{"formula": "Y2FeC2", "sg": "C2/m", "case": "(001) surface, 22.5 Å film", "xc": "DFT-r2SCAN", "mean density of states in a window of roughly ±0.2 eV centred on EF [states/eV per atom]": 0.450, "spin polarisation of the electronic states near the Fermi level [%]": -14.54, "maximum atom-resolved spin moment [Bohr magnetons]": 1.930}
{"formula": "TiAlScO5", "sg": "Cmc21", "case": "N on the O site (site 4 of 5), 1 in 30", "xc": "DFT-r2SCAN", "net magnetic moment of the simulation cell (spin only) [Bohr magnetons]": 1, "maximum atom-resolved spin moment [Bohr magnetons]": 0.670}
{"formula": "Au5Y3(10-10) surface", "sg": "P-62m", "case": "12.6 Å film", "xc": "N12", "mean density of states in a window of roughly ±0.2 eV centred on EF [states/eV per atom]": 0.769}
{"formula": "Mo2Ti3Si3C8", "sg": "P3m1", "case": "Al on the Si site (site 1 of 3), 8.33% Al", "xc": "DFT-PBEsol", "mean density of states in a window of roughly ±0.4 eV centred on EF [states/eV per atom]": 0.346}